crystal & case & functional & remark & result \\
\hline
Ru (0001), bare & reaction Ru(EtCp)(dmpd) → C14H19Ru* + H* (by C-H scission; Ru(EtCp)(dmpd) = (2,4-dimethylpentadienyl)(ethylcyclopentadienyl)ruthenium) at a full inhibitor layer of acetic acid (bound by AcOH → C2H3O2* + ½ H2; 7.6 per nm²), surface cell area 1.57 nm², p = 10 Pa & transition-state theory on optB88-vdW//r2SCAN+rVV10 & not checked against measurements; from a constrained structure, not a true saddle; the inhibitors move aside, over an unknown barrier; with estimated vibrations & Arrhenius activation energy of the reaction from the adsorbed state at 250 °C 3.74 eV; log10 of the rate constant from the adsorbed state in s⁻¹ at 250 °C -22.0; log10 of the reaction probability at 250 °C -35.8 \\
amorphous SiO2 with 4.1 OH per nm² & reaction O-H* + Hf(MeCp)2Me(OMe) → O-Hf(MeCp)2Me* + MeOH (Hf(MeCp)2Me(OMe) = methoxo(methyl)bis(methylcyclopentadienyl)hafnium) at a full inhibitor layer of (dimethylamino)trimethylsilane (bound by SiMe3(NMe2) + H* → SiC3H9* + C2H7N; 2.8 per nm²), less one molecule per cell,, 1.45 nm² cell, gas at 10 Pa & transition-state theory on r2SCAN+rVV10 & not checked against measurements; an unconfirmed saddle; one patch of a glass that a learned potential made; the slab has a lower form; with estimated vibrations & Arrhenius activation energy of the reaction from the adsorbed state at 250 °C 0.69 eV; log10 of the prefactor of the reaction from the adsorbed state in s⁻¹ at 250 °C 10.8; log10 of the rate constant from the adsorbed state in s⁻¹ at 250 °C 4.2; decadic logarithm of the reverse reaction rate constant, k in s⁻¹, at 250 °C 11.8; log10 of the reaction probability at 250 °C -7.0 \\
non-crystalline Si3N4 with 4.3 surface NH2 and 4.3 surface NH per square nanometer & reaction [C2H2N3]* + Mo(CO)6 → [C2H2N3]Mo(CO)5* + CO at a full inhibitor layer of 1,2,4-triazole (bound by triazole + NH2* → C2H2N3* + NH3; 3.4 per nm²), surface cell area 1.16 nm², p = 10 Pa & transition-state theory on optB88-vdW//r2SCAN+rVV10 & not checked against measurements; its edge-sharing tetrahedra may be unusually reactive; one patch of a glass that a learned potential made; the slab has a lower form; with estimated vibrations & Arrhenius activation energy of the reaction from the adsorbed state at 250 °C 1.25 eV; log10 of the rate constant from the adsorbed state in s⁻¹ at 250 °C 0.9; decadic logarithm of the reverse reaction rate constant, k in s⁻¹, at 250 °C 6.1; log10 of the reaction probability at 250 °C -8.9 \\
bare W(110) & reaction C4H10O3P* + H2O → BuPO3H2 + OH* at a full inhibitor layer of butylphosphonic acid (bound by BuPO3H2 → PC4H10O3* + ½ H2; 5.4 per nm²), 1.48 nm² cell, gas at 10 Pa & transition-state theory on r2SCAN+rVV10 & this method missed its lab check on layers' densities and losses & Arrhenius activation energy of the reaction from the adsorbed state at 250 °C 1.09 eV; log10 of the prefactor of the reaction from the adsorbed state in s⁻¹ at 250 °C 13.2; log10 of the rate constant from the adsorbed state in s⁻¹ at 250 °C 2.7; log10 of the reaction probability at 250 °C -13.0 \\
amorphous HfO2 with 6.7 OH per nm² & reaction O-H* + AsH3 → O-AsH2* + H2, 1.19 nm² cell, gas at 10 Pa & transition-state theory on optB88-vdW//r2SCAN+rVV10 & r2SCAN+rVV10 missed its lab check on sticking probabilities; a lower path may exist; one patch of a glass that a learned potential made; with estimated vibrations & Arrhenius activation energy of the reaction from the adsorbed state at 250 °C 2.21 eV; log10 of the rate constant from the adsorbed state in s⁻¹ at 250 °C -9.6; decadic logarithm of the reverse reaction rate constant, k in s⁻¹, at 250 °C -0.6; log10 of the reaction probability at 250 °C -20.2 \\
Cu (111), bare & reaction [C2H5O]* + Hf(OtBu)4 → OtBu* + [C2H5O]Hf(OtBu)3 (Hf(OtBu)4 = tetrakis(tert-butoxo)hafnium) at a full inhibitor layer of ethanol (bound by EtOH → C2H5O* + ½ H2; 4.7 per nm²), less one molecule per cell,, surface cell area 1.48 nm², p = 10 Pa & transition-state theory on optB88-vdW//r2SCAN+rVV10 & not checked against measurements; from a constrained structure, not a true saddle; with estimated vibrations & Arrhenius activation energy of the reaction from the adsorbed state at 250 °C 1.04 eV; log10 of the rate constant from the adsorbed state in s⁻¹ at 250 °C 2.6; decadic logarithm of the reverse reaction rate constant, k in s⁻¹, at 250 °C 1.4; log10 of the reaction probability at 250 °C -7.3 \\
Si(110) at 1 ML H coverage (one H on every top-layer Si) & reaction PH2(tBu) → PH(tBu)* + H* (opening one of the surface's Si-Si bonds; PH2(tBu) = (tert-butyl)phosphine), surface cell area 1.25 nm², p = 10 Pa & transition-state theory on ωB97M-V//r2SCAN+rVV10 & r2SCAN+rVV10 missed its lab check on sticking probabilities & Arrhenius activation energy of the reaction from the adsorbed state at 250 °C 1.84 eV; log10 of the rate constant from the adsorbed state in s⁻¹ at 250 °C -6.0; decadic logarithm of the reverse reaction rate constant, k in s⁻¹, at 250 °C -1.3; log10 of the one-way (forward) rate per site in s⁻¹ at 250 °C, with no reverse reaction -14.9 \\
a-Al2O3 with an OH site density of 7.2 sites/nm² & reaction O-H* + AlMe3 → O-AlMe2* + CH4 (AlMe3 = trimethylaluminium) at a full inhibitor layer of aniline (bound by aniline + OH* → C6H6N* + H2O; 4.5 per nm²), surface cell area 1.11 nm², p = 10 Pa & transition-state theory on HSE06-D3(BJ)//r2SCAN+rVV10 & not checked against measurements; one patch of a glass that a learned potential made; the slab has a lower form; with estimated vibrations & Arrhenius activation energy of the reaction from the adsorbed state at 250 °C 1.12 eV; log10 of the rate constant from the adsorbed state in s⁻¹ at 250 °C 2.3; decadic logarithm of the reverse reaction rate constant, k in s⁻¹, at 250 °C -1.9; log10 of the reaction probability at 250 °C -14.2 \\
Cu2O(100) with 5.6 bridging OH/nm² (model of native copper oxide) & reaction O-H* + HfCp(NMe2)3 → O-Hf(C5H5)(NMe2)2* + HNMe2 (HfCp(NMe2)3 = (cyclopentadienyl)tris(dimethylamido)hafnium), surface cell area 1.43 nm², p = 10 Pa & transition-state theory on HSE06-D3(BJ)//r2SCAN+rVV10 & r2SCAN+rVV10 missed its lab check on sticking probabilities & Arrhenius activation energy of the reaction from the adsorbed state at 250 °C 0.19 eV; log10 of the rate constant from the adsorbed state in s⁻¹ at 250 °C 9.8; decadic logarithm of the reverse reaction rate constant, k in s⁻¹, at 250 °C 6.7; log10 of the reaction probability at 250 °C 0.0 \\
Mo (110), bare & reaction MoO2Cl2 → MoO2Cl* + Cl* at a full inhibitor layer of bis(dimethylamino)dimethylsilane (bound by SiMe2(NMe2)2 → SiC6H17N2* + ½ H2; 2.0 per nm²), surface cell area 1.54 nm², p = 10 Pa & transition-state theory on rev-vdW-DF2//r2SCAN+rVV10 & not checked against measurements; from a constrained structure, not a true saddle; the adsorbed precursor is ionized, so this holds only at about one per cell; the inhibitors move aside, over an unknown barrier; the top may be a constrained point on the way into the layer; with estimated vibrations & Arrhenius activation energy of the reaction from the adsorbed state at 400 °C 0.25 eV; log10 of the rate constant from the adsorbed state in s⁻¹ at 400 °C 9.9 \\
clean TiN (100) facet & reaction [C5H7O2]* + Ru(PhEt)(Et-chd) → [C5H7O2]Ru(PhEt)* + Et-chd (Ru(PhEt)(Et-chd) = (1-ethyl-1,4-cyclohexadiene)(ethylbenzene)ruthenium) at a full inhibitor layer of acetylacetone (enol) (bound by Hacac → C5H7O2* + ½ H2; 3.4 per nm²), less one molecule per cell,, surface cell area 1.78 nm², p = 10 Pa & transition-state theory on optB88-vdW//r2SCAN+rVV10 & not checked against measurements; a higher saddle may lie on the way; from a constrained structure, not a true saddle; its electronic state is in doubt; with estimated vibrations & Arrhenius activation energy of the reaction from the adsorbed state at 250 °C 2.21 eV; log10 of the rate constant from the adsorbed state in s⁻¹ at 250 °C -7.3 \\